Compound & Case & Functional & Minimum Ta–Ge interatomic distance in charge state +2 [angstrom] & Minimum Ta–Ge interatomic distance in charge state +1 [angstrom] & Minimum Ta–Ge interatomic distance in charge state 0 [angstrom] \\
\hline
Ge-I & tantalum interstitial (Ta_{i}) & DD-RSH-CAM & 2.51 & 2.50 & 2.50 \\